Formula, Case, Functional, Remark, C_Q (e²qQ/h) of ¹⁷O [MHz], Electric field gradient asymmetry parameter
amorphous In-Ga oxide (In:Ga = 2:1), "O atom (bonded to 3 In and 1 Ga; 3.70 Å from the defect) at interstitial H (charge -1; as a hydroxyl; nearest metals In at 2.6 Å, In at 2.6 Å, In at 2.6 Å, Ga at 2.8 Å and In at 2.9 Å)", DFT (r2SCAN), "such values missed their lab check; a learned potential made the glass; it may ionize in a larger cell; metals trap two of the electrons, and in HSE06 such forms are almost never as stable as charge +1", 2.75, 0.52